Ta2WMo (space group Fm-3m); phonons alone in r2SCAN, at 300 K; electron λ_mfp (300 K, r2SCAN): 11.9 nm
scheelite-type F4SrZn; HSE06; net magnetic moment μ: 0.0 μB per atom